* amorphous indium gallium zinc oxide with an atomic ratio of In:Ga:Zn = 5:1:6, Zn atom (bonded to 4 O at 1.88 to 2.02 Å), defect-free, quenched sample 6: r2SCAN (remark: such values missed their lab check; a learned potential made the glass) quadrupole coupling C_Q of ⁶⁷Zn 24.5 MHz, field-gradient asymmetry η 0.42
* a-InGaZnO$_{4}$ (cooling rate 3 K/ps), O atom (bonded to 1 Ga and 3 Zn; 3.62 Å from the defect) at interstitial H (charge -1; as a hydroxyl; nearest metals Ga at 2.4 Å, Ga at 2.4 Å, Zn at 2.6 Å, Ga at 3.2 Å and Ga at 3.3 Å): r2SCAN (remark: such values missed their lab check; a learned potential made the glass; it may ionize in a larger cell; metals trap two of the electrons, and in HSE06 such forms are almost never as stable as charge +1) quadrupole coupling C_Q of ¹⁷O -2.91 MHz, field-gradient asymmetry η 0.44
* the reaction CCHCHCHCC* + O* → CCCHCHCC* + OH* on Rh(100): rev-vdW-DF2 C-H distance in the transition state (breaking bond) 1.50 Å, H-O distance in the transition state (forming bond) 1.24 Å, magnitude of the transition state's imaginary frequency (rigid slab) 1683 cm-1, net Bader charge on the adsorbate in the transition state -1.49 e, zero-point correction to the forward barrier -0.16 eV
* Int-1 of aqueous hydrolysis of Si–N in the SiCN model cluster Si(CH$_{3}$)(NH$_{2}$)$_{2}$–NHSiH$_{3}$, with NH$_{3}$ as helper, 3 further explicit waters, etchant at 1 mol/L, associative path; at this point: adduct: ωB97M-V/SMD//B3LYP-D4 Si-N Wiberg bond order (bond to the leaving group) 0.73, intrinsic atomic orbital charge on the central Si 1.64 e, intrinsic atomic orbital charge on the leaving N -1.17 e, Si-O Wiberg bond order (new bond) 0.44
* Mo(110), with half a layer of O in threefold hollows (2×1), W atom (in Cl4W; bonded to 4 Cl, and to 2 O of the surface) of reacted WCl5 (split into Cl4W (on Mo and O) and Cl (on Mo)), coverage 0.89 per nm²: RPBE ΔSCF on r²SCAN+rVV10 geometries (remark: its lab check passed, but had no case like this; its calibration, in a metal, may not carry over; other products may be lower; about the mean of a spin-split line; less sure for a transition metal in a compound) core-level W 4f7/2 binding energy (from the Fermi level, calibrated to one measured line) 32.76 eV
* gas-phase reaction MoCp2 + SiF(OH)(OSiH3)2 → MoH(OSiF(OSiH3)2)Cp2, second reactant: a molecular model of a silanol beside a fluoride; surface modeled: silica: PBE0-D3(BJ)//ωB97X-D3(BJ) (remark: not checked against measurements) activation enthalpy at 298 K (from separated reactants, singlet path) 15.6 kJ/mol
* NiSi (nickel monosilicide) in Pnma, free-standing wire, 1.51 nm across and running along [001],, 84 atoms per repeat, as Ni42Si42, 300 K, current along the wire: RPBE on rescaled r²SCAN geometries (remark: not checked against measurements; partly reconstructed from the ideal cut) ballistic conductance (Fermi level shifted by -0.2 eV) 4.82 G₀, ballistic conductance (Fermi level shifted by -0.1 eV) 5.23 G₀, ballistic conductance (Fermi level shifted by +0.1 eV) 5.16 G₀, ballistic conductance (Fermi level shifted by +0.2 eV) 6.06 G₀
* CaO (burnt lime) in Fm-3m, in tension along [100], other stresses relaxed: r2SCAN (remark: past the first instability in r2SCAN) true tensile stress (at 10% tensile strain) 11.3 GPa, true tensile stress (at 12.5% tensile strain) 12.3 GPa, true tensile stress (at 15% tensile strain) 12.8 GPa, true tensile stress (at 17.5% tensile strain) 13.0 GPa, true tensile stress (at 20% tensile strain) 12.9 GPa, true tensile stress (at 22.5% tensile strain) 12.7 GPa
* SiO$_{2}$ film on (11-20)-oriented 4H-SiC, O atom (bonded to 1 C at 1.45 Å and 1 Si at 1.68 Å with an angle of 118°; 2.3 Å from the defect's centre; 0.5 Å into the amorphous SiO2 from the interface) at an O vacancy (charge 0; 0.6 Å into the amorphous SiO2 from the interface) in a stack: HSE06 ΔSCF (remark: atoms' shifts narrowly missed their lab check; one small model of the interface) core-level O 1s binding-energy shift (relative to the same atom without the defect) -0.14 eV
* clean TiN(100) surface, one impact of a neutral 5 eV H atom, incident along the normal, on a line that passes 1.08 Å from N at the top and 1.12 Å from Ti 0.2 Å below the top, slab at 0 K, depths below the host's highest atom, negative above it: r²SCAN molecular dynamics (remark: the total energy wasn't well conserved; one trajectory, not a mean; leaves out the loss to the electrons, which may be larger) kinetic energy of the slab (at 0.3 fs) 0.00 eV, kinetic energy of the slab (at 2.2 fs) 0.01 eV, kinetic energy of the slab (at 4.1 fs) 0.03 eV, kinetic energy of the slab (at 6 fs) 0.06 eV, kinetic energy of the slab (at 8.7 fs) 0.16 eV, kinetic energy of the slab (at 11.2 fs) 0.43 eV
* ZB gallium monoarsenide, Be$_{\mathrm{Ga}}$–Sn$_{\mathrm{Ga}}$ complex, charge 0, atom: As with 1 Be at 2.30 Å, 2 Ga at 2.46 Å and 1 Sn at 2.60 Å, 2.3 Å from the defect: r²SCAN ΔSCF (remark: such values missed their lab check; one k-point can split like atoms by about 0.3 eV) core-level As 3d binding-energy shift (relative to the perfect crystal) 0.06 eV, initial-state part of the As 3d shift (relative to the perfect crystal) 0.07 eV, final-state (screening) part of the As 3d shift (relative to the perfect crystal) -0.01 eV
* outward migration of oxygen at Ti(0001), 1.9 O atoms/nm², from its most stable site 2.15 to 4.3 Å deep to that up to 2.15 Å deep: RPBE + harmonic transition-state theory on rescaled rev-vdW-DF2 geometries and vibrations (remark: the same calculation in rev-vdW-DF2 missed its lab check; magnetic, but relaxed without spin; a lower route may have been missed) log10 of the rate constant in s⁻¹ (200 °C) -9.5, log10 of the rate constant in s⁻¹ (300 °C) -5.6, log10 of the rate constant in s⁻¹ (400 °C) -2.8
* 2+/1+ couple [Cu(C$_{6}$H$_{5}$N$_{3}$)$_{2}$(H$_{2}$O)$_{4}$]²⁺/[Cu(C$_{6}$H$_{5}$N$_{3}$)$_{2}$(H$_{2}$O)$_{2}$]⁺ in water, with 2 H$_{2}$O released, ligand, in any protonation state: benzotriazole: PBE0-D3(BJ)/SMD//B3LYP-D4 with 12 explicit outer waters (remark: the method's mean absolute error on like measurements is 0.19 V) standard reduction potential vs SHE 0.56 V
* amorphous Ga2O3, reaction Ga-O + H2S → Ga-SH + H-O of one molecule with one Ga-O bond, at one 1.85 Å bond picked as typical, with the attacked Ga bonded to 5 O, and the leaving O to 2 Ga at an angle of 126° to the bond, with the molecule beside it, before it reacts: r²SCAN+rVV10 (remark: a learned potential made the glass; other bonds change too) Bader charge of the attacked Ga 1.94 e, Bader charge of the leaving O -1.25 e, Bader charge of the molecule's S -0.10 e, Bader charge of the transferred H 0.10 e
* conversion of adsorbed CH$_{3}$CH$_{2}$I to adsorbed CH$_{2}$CH$_{2}$I plus adsorbed hydrogen on Ru(0001) covered beforehand by 1.3 DMBD per nm², 1.59 nm² cell, dmbd: 2,3-dimethylbutadiene: r²SCAN+rVV10//rev-vdW-DF2 (remark: the same calculation in rev-vdW-DF2 missed its lab check on clean surfaces' barriers; a reactant or product has no intact minimum; further bonds break past the saddle) activation barrier from the adsorbed reactant 0.18 eV
* 4H-carborundum, Be$_{\mathrm{Si}}$–F$_{\mathrm{C}}$ complex, 4H polytype, charge 0, spin 1/2, on the hexagonal site of Si and the quasi-cubic site of C, about C1 symmetry, nucleus: Si with 4 C at 1.84 to 1.91 Å, 3.12 Å from the atom with the most spin: HSE06 (remark: this charge is never the stable one; the isotropic part lacks core polarization) isotropic ²⁹Si hyperfine coupling a -75.0 MHz, axial ²⁹Si hyperfine coupling b (A∥ = a + 2b) -1.34 MHz
* amorphous indium gallium oxide with an atomic In:Ga ratio of 1:1, Ga atom (bonded to 5 O; 3.27 Å from the defect) at an O vacancy (charge +2; the missing O was bonded to 3 In and 1 Ga; nearest metals In at 2.0 Å, In at 2.1 Å, Ga at 2.3 Å, In at 2.5 Å and Ga at 3.3 Å): LAK on r²SCAN geometries (remark: such values missed their lab check; a learned potential made the glass) quadrupole coupling C_Q of ⁷¹Ga -12.4 MHz
* Br loss from NbBr$_{5}$* to give NbBr$_{4}$* and Br* on the Si-terminated (10-12) facet of NbSi$_{2}$ already carrying 16.9 Nb adatoms per nm², 1.53 nm² cell: rev-vdW-DF2 (remark: this method missed its lab check on clean surfaces' barriers; the surface itself rearranges; counts from the reactant's rearranged layer; the layer is metastable; only an estimate, as no saddle converged; the top lies below the separated reactants or products) energy of the transition state relative to the gas-phase reactant -6.70 eV
* LaF$_{3}$(0001) facet, ligand transfer F* + Al(CH3)3 → CH3* + AlF(CH3)2, which hands CH3 to a top La atom (originally bonded to 9 F; already with 1 CH3 in place of as many F), 1.33 nm² cell: transition-state theory on HSE06-D3(BJ)//r²SCAN+rVV10 (remark: r2SCAN+rVV10 missed its lab check on barriers; a higher saddle may lie on the way; a lower path may exist; the products lie above the transition state) log10 of the rate of crossing the barrier in s⁻¹ (from the gas at 1 Torr, per free site, 350 °C) -2.6, log10 of the rate constant of crossing the barrier in s⁻¹ (from the adsorbed state, 150 °C) -7.0, log10 of the rate constant of crossing the barrier in s⁻¹ (from the adsorbed state, 250 °C) -3.2, log10 of the rate constant of crossing the barrier in s⁻¹ (from the adsorbed state, 350 °C) -0.6
* amorphous indium zinc oxide with an atomic In:Zn ratio of 2:1, In atom (bonded to 5 O and 1 H; to 6 O without the defect; 1.97 Å from the defect) at an O vacancy holding one H (charge +1; as H on metal; the missing O was bonded to 3 In and 1 Zn; nearest metals Zn at 2.0 Å, In at 2.1 Å, In at 2.2 Å, In at 2.8 Å and In at 3.5 Å): r2SCAN (remark: such values missed their lab check, which had only other elements; a learned potential made the glass) quadrupole coupling C_Q of ¹¹⁵In 72 MHz, field-gradient asymmetry η 0.77
* hydroxylated α-Al$_{2}$O$_{3}$(0001) with 15.3 bridging OH/nm², reaction O-H* + [Cu(iPr-amd)]2 → O-Cu2(iPr-amd)* + HiPr-amd (first ligand exchange; iPr-amd = N,N'-diisopropylacetamidinato), 1.37 nm² cell: ωB97M-V//r²SCAN+rVV10 (remark: not checked against measurements) adsorption energy before reaction (negative if bound) -1.89 eV, reaction energy (from the separated reactants to the separated products) -0.04 eV, reaction energy (from the separated reactants to the separated products, at the best site found) -0.16 eV, reaction energy (from the separated reactants to the adsorbed products, before desorption) -0.78 eV, desorption energy of the gaseous product 0.74 eV
* perovskite SrZrO3 with 2 Y for Sr and 1 Sr vacancy in 8 formula units, lowest arrangement found, stress-free, space group Pm, pseudocubic axes a ≤ b ≤ c, single domain at 0 K and fixed strain: r²SCAN+rVV10 with PBEsol's Born charges and ε∞ (remark: not checked against measurements) permittivity between fields of ±1 MV/cm (along a) 31.7, polarization induced by 1 MV/cm (along a, in the stiffer sense) 2.71 μC/cm², energy density stored at 1 MV/cm (along a, in the stiffer sense) 1.37 J/cm³, polarization induced by 1 MV/cm (along a, in the softer sense) 2.72 μC/cm², energy density stored at 1 MV/cm (along a, in the softer sense) 1.35 J/cm³
* CoH(PF$_{3}$)$_{4}$* → CoH(PF$_{3}$)$_{3}$* + PF$_{3}$* on H-precovered, Si-terminated CoSi$_{2}$(111) (8.1 H/nm²), 1.49 nm² cell: RPBE//rev-vdW-DF2 (remark: the layer has a lower arrangement that the search missed; only an estimate, as no saddle converged) energy of the transition state relative to the gas-phase reactant 2.48 eV, energy of the transition state less that on the clean surface, both relative to the gas 0.40 eV
* F-terminated bixbyite Y$_{2}$O$_{3}$(111) (fluorinated, 3.1 bridging F nm⁻²) with an additional 4.1 HF nm⁻² adsorbed, 1.94 nm² cell: r²SCAN+rVV10 (remark: a rebuilt layer, which a real surface needn't reach; from a provisional projection) mean ICOHP of the intact back bonds to F, O before the modification (surface Y bonded to 1 F of the added atoms) -3.57 eV, mean ICOHP of the intact back bonds to F, O after the modification (surface Y bonded to 1 F of the added atoms) -3.25 eV
* amorphous indium gallium oxide with an atomic In:Ga ratio of 2:1, O atom (of a hydroxyl; neighbours Ga at 1.92 Å (which has 4 O), Ga at 2.17 Å (5 O), In at 2.37 Å (6 O); H at 0.994 Å; 0.99 Å from the defect) at interstitial H (charge +1; as a hydroxyl; nearest metals Ga at 2.2 Å, Ga at 2.5 Å, In at 2.7 Å, In at 2.8 Å and Ga at 2.8 Å): r2SCAN (remark: such values missed their lab check; a learned potential made the glass) quadrupole coupling C_Q of ¹⁷O 4.56 MHz, field-gradient asymmetry η 0.73
* the reaction CH3CHO* → CH3CO* + H* on Al-terminated NiAl(100): RPBE//rev-vdW-DF2 activation barrier from the adsorbed reactant 0.56 eV, energy of the transition state relative to the gas-phase reactant -1.08 eV
* a-Al$_{2}$O$_{3}$/a-InGaZnO$_{4}$ stack, Al atom (bonded to 4 O at 1.68 to 1.87 Å; 3.0 Å from the defect's centre; 1.9 Å into the amorphous Al2O3 from the interface) at an O vacancy with added S (charge +6; 0.9 Å into the amorphous InGaZnO4 from the interface) in a stack: PBEsol ΔSCF on HSE06 geometries (remark: atoms' shifts narrowly missed their lab check; one small model of the interface; includes a wider rearrangement of the stack; an unsure alignment; atoms move off their sites; the frozen core made Al's shifts 12% off in test molecules) core-level Al 2p binding-energy shift (relative to the mean line inside the amorphous Al2O3 without the defect) 1.26 eV, initial-state part of the Al 2p shift (relative to the mean line inside the amorphous Al2O3 without the defect) 1.28 eV, final-state (screening) part of the Al 2p shift (relative to the mean line inside the amorphous Al2O3 without the defect) -0.02 eV
* Ta(110) with 0.8 Cl per nm² on its terrace, etch step *TaOCl + *Cl → TaOCl2(g) (the Ta is an adatom, and takes Cl from the terrace), 1.23 nm² cell: RPBE//r²SCAN+rVV10 (remark: not checked against measurements; the open-shell product is less sure) reaction energy (to the separated products) 3.69 eV, desorption energy of the gaseous product 2.80 eV, desorption energy of the gaseous product (from its lowest adsorbed form found) 3.40 eV
* HfZrO4 in Pc, F on O's site next to Ti on Hf's site, polar orthorhombic phase, Hf and Zr in alternate (001) planes, charge +2, spin 1/2, on the O site with 1 Hf and 2 Zr at a mean 2.11 Å, about C1 symmetry, nucleus: Ti with 6 O at 1.88 to 2.11 Å and 1 F at 2.44 Å, part of the defect, 2.1 Å from the atom with the most spin: DD-PBE0 on HSE06 geometries (remark: not checked against measurements) quadrupole coupling eQVzz/h of ⁴⁷Ti 46.4 MHz
* an extra He atom in amorphous WSi2, in one cell, at the highest saddle of the easiest endless path, with nearby atoms W 1.81, Si 2.23, W 2.38 Å away: r2SCAN (remark: a learned potential made the glass; no mode is imaginary here, as the unstable one also moves the host) vibrational frequency of He in the fixed host (lowest of three modes) 271 cm⁻¹, vibrational frequency of He in the fixed host (middle of three modes) 627 cm⁻¹, vibrational frequency of He in the fixed host (highest of three modes) 838 cm⁻¹
* anatase TiO2 in I41/amd, Cr on Ti's site, charge +1, spin 1/2, about Cs symmetry, nucleus: O with 3 Ti at 1.92 to 2.00 Å, 4.1 Å from the atom with the most spin, mean of 2 alike: PBEsol on HSE06 geometries isotropic ¹⁷O hyperfine coupling a 0.24 MHz, axial ¹⁷O hyperfine coupling b (A∥ = a + 2b) 0.24 MHz, quadrupole coupling eQVzz/h of ¹⁷O -0.87 MHz, net spin on the atom (in its Voronoi cell) -0.002 electrons
* ZnS in F-43m, in tension along [100], other stresses relaxed: RPBE true tensile stress (at 15% tensile strain) 9.86 GPa, true tensile stress (at 17.5% tensile strain) 11.6 GPa, true tensile stress (at 20% tensile strain) 13.4 GPa, true tensile stress (at 22.5% tensile strain) 15.1 GPa, true tensile stress (at 25% tensile strain) 16.8 GPa, true tensile stress (at 27.5% tensile strain) 18.3 GPa